Co2Ni (Cm, #8) | vdW-DF-cx | net magnetic moment 1.29 μB/atom
HfZr2SiO8 (I-4, #82) | GLLB-SC (remark: doubtful) | mean electron effective mass 3.48 m_e
PbSi2C3 (P3m1, #156), at 1.5 GPa | GW (G₀W₀@PBE) | theoretical band gap 1.01 eV
AgAl5S8 (F-43m, #216), at 6 GPa | optB88-vdW | hole mass (harmonic mean over directions) 0.961 m_e